Simulation summary

Crystal & Space group & Theory & Result \\
\hline
orthorhombic Zr$_{2}$IrSi$_{2}$ & Immm & r²SCAN & mean Bader charge (Zr) 1.52 e; mean Bader charge (Ir) -2.19 e; mean Bader charge (Si) -0.43 e \\
rhombohedral Pd$_{3}$PtAl$_{3}$Si & R3 & r²SCAN & unscreened plasma energy of free electrons 4.40 eV; least unscreened plasma energy over polarisations 4.27 eV; lowest plasmon 19.21 eV; sunlight absorbed by an opaque piece 48 %; daylight through a 10 nm film 23 %; width of hyperbolic range 0.00 eV \\
Sc2RhAl3 & P63/mmc & r²SCAN & mean Bader basin volume (Sc) 12.1 Å³; mean Bader basin volume (Rh) 33.1 Å³; mean Bader basin volume (Al) 15.2 Å³ \\
tetragonal SrAu$_{2}$Sn$_{2}$ & I4/mmm & r²SCAN & interband ε2 (0.5 eV) 32; interband ε2 (0.75 eV) 29; interband ε2 (1 eV) 28; interband ε2 (1.25 eV) 23; interband ε2 (1.5 eV) 22; interband ε2 (2 eV) 7.5 \\
hexagonal ZrAuAl & P-6m2 & r²SCAN & mean Bader charge (Zr) 1.51 e; mean Bader charge (Au) -2.56 e; mean Bader charge (Al) 1.06 e \\
triclinic C$_{5}$H$_{9}$ClI$_{5}$N$_{5}$O & P-1 & r²SCAN+rVV10 & mean Bader charge (C) 1.03 e; mean Bader charge (H) 0.48 e; mean Bader charge (O) -1.24 e; mean Bader charge (N) -1.34 e; mean Bader charge (I) -0.15 e; mean Bader charge (Cl) -0.76 e \\
trigonal strontium zinc niobate & P-3m1 & r²SCAN & electrons per atom (filled shells, Zn 3d) 9.9; band centre from the valence band top (filled shells, Zn 3d) -3.73 eV; electrons per atom (filled shells, Nb 4d) 2.6; band centre from the valence band top (filled shells, Nb 4d) -3.73 eV; electrons per atom (filled shells, O 2p) 5.1; band centre from the valence band top (filled shells, O 2p) -2.20 eV \\
monoclinic K$_{2}$SnTe$_{2}$S & C2/m & r²SCAN+rVV10 & mean Bader charge (K) 0.83 e; mean Bader charge (Sn) 0.99 e; mean Bader charge (Te) -0.76 e; mean Bader charge (S) -1.13 e \\
tetragonal LaCu$_{2}$Sb$_{2}$O$_{4}$Te$_{2}$ & I4/mmm & r²SCAN+rVV10 & width of hyperbolic range 0.39 eV; mean interband ε2 from 800 to 2500 nm 9.2 \\
orthorhombic Pd$_{3}$InSn$_{2}$ & Cmcm & r²SCAN & colour CIELAB (L*) 82; colour CIELAB (a*) 1; colour CIELAB (b*) 1; colour CIELAB (C*) 1 \\
Pr2(C2O4)3·6H2O & P21/c & r²SCAN+rVV10 & electrons per atom (filled shells, Pr 5d) 1.1; band centre from the valence band top (filled shells, Pr 5d) -3.64 eV; electrons per atom (filled shells, H 1s) 0.4; band centre from the valence band top (filled shells, H 1s) -6.61 eV; electrons per atom (filled shells, C 2p) 1.9; band centre from the valence band top (filled shells, C 2p) -6.16 eV \\
tetragonal SrNiPdAs$_{2}$ & I-4m2 & r²SCAN & volume 18.8 Å³/atom \\